Calculated properties

Mn6SiSnC2 [P4/mmm] by DFT (LDA) -> magnetic moment 0.54 Bohr magnetons per atom
Ni₃Sn₃Sb [Cm] by DFT (PBE) -> lattice parameter a 12.29 angstrom, lattice parameter b 4.092 angstrom, c 5.323 angstrom, mass density 8.406 g/cm^3, ⟨d_NN⟩ 2.611 angstrom, angle β between the conventional lattice vectors a and c 105.1 °
Cs₂HgS [Fm3̄m] by DFT (PBEsol) -> volume 35.5 Å³/atom
Ca₃SnI₈ [P3m1], (0001) in-plane biaxial strain of +1%, no out-of-plane cell relaxation by DFT (LDA) -> effective mass of electrons 0.37 mₑ
ordered Hf₀.₇₅Ti₀.₂₅N [P2₁/m], (100) in-plane biaxial strain of +2.4%, no out-of-plane cell relaxation by DFT (PBEsol) -> electronic density of states near the Fermi level (within about 0.4 eV) 0.342 states/eV per atom, E(ε) − E(0) 24.51 meV per atom, avg. in-plane stress (+ = tension) 14.41 GPa
Ni₂NCl [P3m1] by DFT (PBE) -> electronic density of states near the Fermi level (within about 0.2 eV) 0.773 states/eV per atom, average band velocity magnitude at E_F 2.513 10⁵ m/s
SnAsO₃ [Fm3̄m] by SCAN -> computed band gap E_g 0.58 eV
ordered GaSe₀.₅S₀.₅, atomically thin sheet, +0.5% in-plane biaxial strain by PET-OMAD-S (machine-learned potential) -> E(ε) − E(0) 0.420 meV per atom, mean in-plane 2D stress (positive = tensile) 0.459 N/m
anhydrous calcium sulfate [Pmn2₁] by DFT (PBE) -> heat of formation -2.16 eV per atom [experimental value: CaSO4 (orthorhombic, Cmcm): formation enthalpy = -1434.1 kJ/mol (298 K)]
ScAl₂ [Fd3̄m], cell parameters taken from ScCo₂ by PET-OMat-S (machine-learned potential) -> polycrystalline longitudinal elastic wave velocity v_l 10.59 km s⁻¹, isotropic aggregate V_S 6.179 km s⁻¹, θ_D from the mean sound velocity 854.5 K
ordered Mg₀.₅Cd₀.₅Al₂O₄ [F4̄3m], cell parameters taken from MgZnAl₄O₈ by DFT (PBEsol) -> ⟨d_NN⟩ 1.909 angstrom, average Cd-site bond length (4 nearest neighbors) 2.030 angstrom
PbMg₃S₄ [R3m] by DFT (PBEsol) -> volume 25.0 Å³/atom
CoPdNi₂Si₈ [Cm], +1.6% (001) biaxial strain by DFT (LDA) -> electronic density of states near the Fermi level (within about 0.4 eV) 0.230 states/eV per atom
Mn3Cu3ZnAl5 [P4mm], -0.8% uniaxial strain along [100] by DFT (PBEsol) -> electronic density of states near the Fermi level (within about 0.4 eV) 0.440 states/eV per atom, spin polarisation near the Fermi level -19.27 %, largest atomic spin magnetic moment 2.312 μ_B, E(ε) − E(0) 0.417 meV per atom, tension-positive uniaxial stress -1.165 GPa
Sr₂CP₂Cl₂ [C2/m], (001) in-plane biaxial strain of -3%, no out-of-plane cell relaxation by DFT (PBE) -> effective mass of electrons 2.45 mₑ
Hf₃CN₂ [P2₁/m], -2% (001) biaxial strain by DFT (PBEsol) -> volume 11.3 Å³/atom
tungsten(IV) oxide [R3m] by DFT (PBE) -> computed E_g^dir 1.505 eV
Gd₂MnAlO₆ [R3̄], under 16 GPa by DFT (PBE) -> magnetic moment 1.79 Bohr magnetons per atom
AgPb₃ [Pm3̄m] by DFT (PBEsol) -> computed band gap E_g 0.00 eV
Ti4Co5Ni [P4/mmm], -1% biaxial strain in the (110) plane by PET-OMat-S (machine-learned potential) -> volume 12.5 Å³/atom
Co₄Al₃Si [R3], +1.6% (0001) biaxial strain by SevenNet-l3i5 (machine-learned potential) -> volume 12.1 Å³/atom
LaGdV₂O₈ [I4̄m2] by DFT (PBE) -> heat of formation -3.03 eV per atom
Hf₂Zr₂NbN₅ [I4/mmm], under 2.5 GPa by DFT (PBEsol) -> computed band gap E_g 0.00 eV
melilite-type Sr₂MgGe₂O₇, -0.5% axial strain in the [001] direction by rSCAN -> computed band gap E_g 4.32 eV